{"formula": "Ga2Se3TeZn", "sg": "P1", "xc": "r²SCAN + SOC", "r2SCAN-calculated gap including spin-orbit effects [eV]": 1.66}
{"formula": "C19H16F4O", "sg": "P-1", "xc": "r²SCAN + SOC", "r2SCAN-calculated gap including spin-orbit effects [eV]": 2.84}